{"compound": "SrMn2F6", "space_group": "P-31m, #162", "method": "HSE06", "theoretical band gap [eV]": 4.65}
{"compound": "BaLu2Te4", "space_group": "R-3m, #166", "method": "r2SCAN+rVV10", "theoretical band gap [eV]": 0.99}
{"compound": "VO2", "space_group": "P4/nmm, #129", "lab value": "VO2 (monoclinic, P21/c): optical gap 0.62 eV (semiconducting phase, just below the 340 K transition, optical measurements)", "method": "HSE06", "theoretical band gap [eV]": 4.20}
{"compound": "SnGeO2F4", "space_group": "P21/c", "method": "HSE06", "theoretical band gap [eV]": 4.03}
{"compound": "SrCaI4", "space_group": "P212121, #19", "method": "HSE06", "theoretical band gap [eV]": 4.78}
{"compound": "PbSn3O8", "space_group": "P-421m, #113", "method": "HSE06", "theoretical band gap [eV]": 1.87}
{"compound": "Sr3YBiSe3", "space_group": "I-43m", "method": "HSE06", "theoretical band gap [eV]": 1.26}
{"compound": "ScCo2", "space_group": "P63/mmc, #194", "lab value": "ScCo2 (MgCu2 type, Fd-3m): band gap 0 eV (a metal, no gap)", "method": "r2SCAN", "theoretical band gap [eV]": 0.00}